Task: estimate the LAK on r2SCAN geometries result for an In atom (bonded to 6 O; to 5 O without the defect; 3.60 Å from the defect) at interstitial H (charge -1; as H on metal; nearest metals Ga at 1.7 Å, In at 2.2 Å, In at 2.8 Å, Ga at 2.9 Å and Ga at 3.1 Å) in a-InGaO (In:Ga = 2:1) (remark: such values missed their lab check, which had only other elements; a learned potential made the glass; the structure isn't a minimum in HSE06; usually not the lowest form at this charge).
Answer: C_Q (e²qQ/h) of ¹¹⁵In -170 MHz